Computed values

Formula, System, Theory, Net spin on all the C atoms [electrons], Net spin on all the Si atoms [electrons], Net spin on all the W atoms [electrons]
4H-SiC, "interstitial W, polytype 4H, defect charge +1, total spin 1/2, point group close to C3v", r2SCAN on HSE06 geometries, 0.30, 0.18, 0.52